First-principles data

* AgGaSi2AsP3 (#1), temperature: 300, grain: 50, mass of: As, mass: 31.0: Boltzmann equation in the hybrid HSE06, with As's mass set to 31 ⟨κl⟩ (300 K, BTE, HSE06, one element assigned a different mass) 15.14 W/(m·K), phonon thermal conductivity κph in the best heat-conducting direction at 300 K from HSE06 Boltzmann transport, with the mass of one atomic species altered 16.11 W/(m·K), smallest principal value of the HSE06 BTE lattice thermal conductivity tensor at 300 K with the mass of one element artificially altered 13.30 W/(m·K), HSE06 BTE anisotropy factor of κ_lat (max/min over directions) at T = 300 K with the mass of one atomic species changed 1.21, average κL without isotope scattering at 300 K (HSE06 BTE, one element's mass modified) 15.37 W/(m·K), phonon ⟨Γ/ω⟩ at 300 K (HSE06, BTE, modified mass for one element) 0.77 %
* AlC2P (#122), temperature: 300, mass of: Al, mass: 80.0: Boltzmann equation in the hybrid HSE06, with Al's mass set to 80 ⟨κl⟩ (300 K, BTE, HSE06, one element assigned a different mass) 143.65 W/(m·K), phonon thermal conductivity κph in the best heat-conducting direction at 300 K from HSE06 Boltzmann transport, with the mass of one atomic species altered 150.73 W/(m·K), smallest principal value of the HSE06 BTE lattice thermal conductivity tensor at 300 K with the mass of one element artificially altered 129.50 W/(m·K), HSE06 BTE anisotropy factor of κ_lat (max/min over directions) at T = 300 K with the mass of one atomic species changed 1.16, average κL without isotope scattering at 300 K (HSE06 BTE, one element's mass modified) 143.79 W/(m·K), phonon ⟨Γ/ω⟩ at 300 K (HSE06, BTE, modified mass for one element) 0.24 %
* magnesium nickel oxide (MgNiO2) (#123), temperature: 300, grain: 20, mass of: Mg, mass: 58.7: Boltzmann equation in the hybrid HSE06, with Mg's mass set to 58.7 (remark: without scattering by spins) ⟨κl⟩ (300 K, BTE, HSE06, one element assigned a different mass) 36.22 W/(m·K), phonon thermal conductivity κph in the best heat-conducting direction at 300 K from HSE06 Boltzmann transport, with the mass of one atomic species altered 37.60 W/(m·K), smallest principal value of the HSE06 BTE lattice thermal conductivity tensor at 300 K with the mass of one element artificially altered 33.45 W/(m·K), HSE06 BTE anisotropy factor of κ_lat (max/min over directions) at T = 300 K with the mass of one atomic species changed 1.12, average κL without isotope scattering at 300 K (HSE06 BTE, one element's mass modified) 37.58 W/(m·K), lattice thermal conductivity along the a axis at 300 K from the Boltzmann transport equation using HSE06, with the mass of one element altered 37.60 W/(m·K)
* NbBO4 (#141), temperature: 300, mass of: B, mass: 28.1: Boltzmann equation in the hybrid HSE06, with B's mass set to 28.1 ⟨κl⟩ (300 K, BTE, HSE06, one element assigned a different mass) 38.66 W/(m·K), phonon thermal conductivity κph in the best heat-conducting direction at 300 K from HSE06 Boltzmann transport, with the mass of one atomic species altered 48.10 W/(m·K), smallest principal value of the HSE06 BTE lattice thermal conductivity tensor at 300 K with the mass of one element artificially altered 33.95 W/(m·K), HSE06 BTE anisotropy factor of κ_lat (max/min over directions) at T = 300 K with the mass of one atomic species changed 1.42, average κL without isotope scattering at 300 K (HSE06 BTE, one element's mass modified) 39.10 W/(m·K), phonon ⟨Γ/ω⟩ at 300 K (HSE06, BTE, modified mass for one element) 0.63 %
* copper gold oxide (CuAu2O4) (#88), temperature: 300, mass of: Au, mass: 63.5: Boltzmann equation in the hybrid HSE06, with Au's mass set to 63.5 (remark: without scattering by spins) ⟨κl⟩ (300 K, BTE, HSE06, one element assigned a different mass) 41.23 W/(m·K), phonon thermal conductivity κph in the best heat-conducting direction at 300 K from HSE06 Boltzmann transport, with the mass of one atomic species altered 99.15 W/(m·K), smallest principal value of the HSE06 BTE lattice thermal conductivity tensor at 300 K with the mass of one element artificially altered 12.27 W/(m·K), HSE06 BTE anisotropy factor of κ_lat (max/min over directions) at T = 300 K with the mass of one atomic species changed 8.08, average κL without isotope scattering at 300 K (HSE06 BTE, one element's mass modified) 41.68 W/(m·K), lattice thermal conductivity along the a axis at 300 K from the Boltzmann transport equation using HSE06, with the mass of one element altered 12.27 W/(m·K)
* chalcopyrite CuInS2 (#122), temperature: 300, mass of: In, mass: 63.5: Boltzmann equation in the hybrid HSE06, with In's mass set to 63.5 ⟨κl⟩ (300 K, BTE, HSE06, one element assigned a different mass) 7.20 W/(m·K), phonon thermal conductivity κph in the best heat-conducting direction at 300 K from HSE06 Boltzmann transport, with the mass of one atomic species altered 7.53 W/(m·K), smallest principal value of the HSE06 BTE lattice thermal conductivity tensor at 300 K with the mass of one element artificially altered 7.03 W/(m·K), HSE06 BTE anisotropy factor of κ_lat (max/min over directions) at T = 300 K with the mass of one atomic species changed 1.07, average κL without isotope scattering at 300 K (HSE06 BTE, one element's mass modified) 7.22 W/(m·K), phonon ⟨Γ/ω⟩ at 300 K (HSE06, BTE, modified mass for one element) 3.72 %
* Be2AlPN4 (I-42m), temperature: 300, mass of: Be, mass: 28.0: Boltzmann equation in the hybrid HSE06, with Be's mass set to 28 ⟨κl⟩ (300 K, BTE, HSE06, one element assigned a different mass) 78.89 W/(m·K), phonon thermal conductivity κph in the best heat-conducting direction at 300 K from HSE06 Boltzmann transport, with the mass of one atomic species altered 82.86 W/(m·K), smallest principal value of the HSE06 BTE lattice thermal conductivity tensor at 300 K with the mass of one element artificially altered 70.94 W/(m·K), HSE06 BTE anisotropy factor of κ_lat (max/min over directions) at T = 300 K with the mass of one atomic species changed 1.17, average κL without isotope scattering at 300 K (HSE06 BTE, one element's mass modified) 78.91 W/(m·K), phonon ⟨Γ/ω⟩ at 300 K (HSE06, BTE, modified mass for one element) 0.38 %
* indium aluminum nitride (InAl3N4) (#215), temperature: 300, mass of: In, mass: 200.0: Boltzmann equation in the hybrid HSE06, with In's mass set to 200 ⟨κl⟩ (300 K, BTE, HSE06, one element assigned a different mass) 95.14 W/(m·K), phonon thermal conductivity κph in the best heat-conducting direction at 300 K from HSE06 Boltzmann transport, with the mass of one atomic species altered 95.14 W/(m·K), smallest principal value of the HSE06 BTE lattice thermal conductivity tensor at 300 K with the mass of one element artificially altered 95.14 W/(m·K), HSE06 BTE anisotropy factor of κ_lat (max/min over directions) at T = 300 K with the mass of one atomic species changed 1.00, average κL without isotope scattering at 300 K (HSE06 BTE, one element's mass modified) 95.70 W/(m·K), phonon ⟨Γ/ω⟩ at 300 K (HSE06, BTE, modified mass for one element) 0.20 %
* strontium lanthanum bismuth telluride (SrLaBiTe) (#123), temperature: 300, mass of: Sr, mass: 137.0: Boltzmann equation in the hybrid HSE06, with Sr's mass set to 137 ⟨κl⟩ (300 K, BTE, HSE06, one element assigned a different mass) 8.22 W/(m·K), phonon thermal conductivity κph in the best heat-conducting direction at 300 K from HSE06 Boltzmann transport, with the mass of one atomic species altered 8.22 W/(m·K), smallest principal value of the HSE06 BTE lattice thermal conductivity tensor at 300 K with the mass of one element artificially altered 8.22 W/(m·K), HSE06 BTE anisotropy factor of κ_lat (max/min over directions) at T = 300 K with the mass of one atomic species changed 1.00, average κL without isotope scattering at 300 K (HSE06 BTE, one element's mass modified) 8.31 W/(m·K), phonon ⟨Γ/ω⟩ at 300 K (HSE06, BTE, modified mass for one element) 0.84 %
* PbCu2O2 (C2/c), temperature: 300, mass of: Pb, mass: 85.5: Boltzmann equation in the hybrid HSE06, with Pb's mass set to 85.5 ⟨κl⟩ (300 K, BTE, HSE06, one element assigned a different mass) 4.05 W/(m·K), phonon thermal conductivity κph in the best heat-conducting direction at 300 K from HSE06 Boltzmann transport, with the mass of one atomic species altered 5.38 W/(m·K), smallest principal value of the HSE06 BTE lattice thermal conductivity tensor at 300 K with the mass of one element artificially altered 2.88 W/(m·K), HSE06 BTE anisotropy factor of κ_lat (max/min over directions) at T = 300 K with the mass of one atomic species changed 1.87, average κL without isotope scattering at 300 K (HSE06 BTE, one element's mass modified) 4.08 W/(m·K), phonon ⟨Γ/ω⟩ at 300 K (HSE06, BTE, modified mass for one element) 2.40 %
* post-perovskite CaPtO3, temperature: 300, mass of: Ca, mass: 87.6: Boltzmann equation in the hybrid HSE06, with Ca's mass set to 87.6 ⟨κl⟩ (300 K, BTE, HSE06, one element assigned a different mass) 24.75 W/(m·K), phonon thermal conductivity κph in the best heat-conducting direction at 300 K from HSE06 Boltzmann transport, with the mass of one atomic species altered 43.00 W/(m·K), smallest principal value of the HSE06 BTE lattice thermal conductivity tensor at 300 K with the mass of one element artificially altered 10.66 W/(m·K), HSE06 BTE anisotropy factor of κ_lat (max/min over directions) at T = 300 K with the mass of one atomic species changed 4.04, average κL without isotope scattering at 300 K (HSE06 BTE, one element's mass modified) 25.70 W/(m·K), phonon ⟨Γ/ω⟩ at 300 K (HSE06, BTE, modified mass for one element) 0.73 %
* radium tin fluoride (RaSnF6) (#148), temperature: 300, mass of: Ra, mass: 137.3: Boltzmann equation in the hybrid HSE06, with Ra's mass set to 137.3 ⟨κl⟩ (300 K, BTE, HSE06, one element assigned a different mass) 1.22 W/(m·K), phonon thermal conductivity κph in the best heat-conducting direction at 300 K from HSE06 Boltzmann transport, with the mass of one atomic species altered 1.38 W/(m·K), smallest principal value of the HSE06 BTE lattice thermal conductivity tensor at 300 K with the mass of one element artificially altered 1.14 W/(m·K), HSE06 BTE anisotropy factor of κ_lat (max/min over directions) at T = 300 K with the mass of one atomic species changed 1.21, average κL without isotope scattering at 300 K (HSE06 BTE, one element's mass modified) 1.22 W/(m·K), phonon ⟨Γ/ω⟩ at 300 K (HSE06, BTE, modified mass for one element) 6.38 %
* double perovskite Ba2ScSbO6, temperature: 300, mass of: Ba, mass: 40.0: Boltzmann equation in the hybrid HSE06, with Ba's mass set to 40 ⟨κl⟩ (300 K, BTE, HSE06, one element assigned a different mass) 11.21 W/(m·K), phonon thermal conductivity κph in the best heat-conducting direction at 300 K from HSE06 Boltzmann transport, with the mass of one atomic species altered 11.21 W/(m·K), smallest principal value of the HSE06 BTE lattice thermal conductivity tensor at 300 K with the mass of one element artificially altered 11.21 W/(m·K), HSE06 BTE anisotropy factor of κ_lat (max/min over directions) at T = 300 K with the mass of one atomic species changed 1.00, average κL without isotope scattering at 300 K (HSE06 BTE, one element's mass modified) 11.24 W/(m·K), phonon ⟨Γ/ω⟩ at 300 K (HSE06, BTE, modified mass for one element) 1.35 %
* delafossite CuScO2 (#166), temperature: 300, mass of: Cu, mass: 23.0: Boltzmann equation in the hybrid HSE06, with Cu's mass set to 23 ⟨κl⟩ (300 K, BTE, HSE06, one element assigned a different mass) 36.32 W/(m·K), phonon thermal conductivity κph in the best heat-conducting direction at 300 K from HSE06 Boltzmann transport, with the mass of one atomic species altered 51.30 W/(m·K), smallest principal value of the HSE06 BTE lattice thermal conductivity tensor at 300 K with the mass of one element artificially altered 28.83 W/(m·K), HSE06 BTE anisotropy factor of κ_lat (max/min over directions) at T = 300 K with the mass of one atomic species changed 1.78, average κL without isotope scattering at 300 K (HSE06 BTE, one element's mass modified) 36.63 W/(m·K), phonon ⟨Γ/ω⟩ at 300 K (HSE06, BTE, modified mass for one element) 1.32 %
* GeSi2N4 (#11), temperature: 300, mass of: Ge, mass: 28.1: Boltzmann equation in the hybrid HSE06, with Ge's mass set to 28.1 ⟨κl⟩ (300 K, BTE, HSE06, one element assigned a different mass) 135.88 W/(m·K), phonon thermal conductivity κph in the best heat-conducting direction at 300 K from HSE06 Boltzmann transport, with the mass of one atomic species altered 219.91 W/(m·K), smallest principal value of the HSE06 BTE lattice thermal conductivity tensor at 300 K with the mass of one element artificially altered 85.15 W/(m·K), HSE06 BTE anisotropy factor of κ_lat (max/min over directions) at T = 300 K with the mass of one atomic species changed 2.58, average κL without isotope scattering at 300 K (HSE06 BTE, one element's mass modified) 143.94 W/(m·K), phonon ⟨Γ/ω⟩ at 300 K (HSE06, BTE, modified mass for one element) 0.20 %
* Be4SeS3 (#215), temperature: 300, mass of: Se, mass: 32.1: Boltzmann equation in the hybrid HSE06, with Se's mass set to 32.1 ⟨κl⟩ (300 K, BTE, HSE06, one element assigned a different mass) 128.34 W/(m·K), phonon thermal conductivity κph in the best heat-conducting direction at 300 K from HSE06 Boltzmann transport, with the mass of one atomic species altered 128.34 W/(m·K), smallest principal value of the HSE06 BTE lattice thermal conductivity tensor at 300 K with the mass of one element artificially altered 128.34 W/(m·K), HSE06 BTE anisotropy factor of κ_lat (max/min over directions) at T = 300 K with the mass of one atomic species changed 1.00, average κL without isotope scattering at 300 K (HSE06 BTE, one element's mass modified) 141.55 W/(m·K), phonon ⟨Γ/ω⟩ at 300 K (HSE06, BTE, modified mass for one element) 0.32 %